Computed values

Formula & Symmetry & System & Theory & Result \\
\hline
ordered Nb3Te0.5S0.5 & P-3 & SL with (m, n) = (3, 3) & r²SCAN+SOC & density of states within about 0.4 eV of the Fermi level 0.530 states/eV per atom \\
LaLuV2O8 & I-4m2 & SL with (m, n) = (1, 1) & r2SCAN meta-GGA & calculated band gap 3.32 eV \\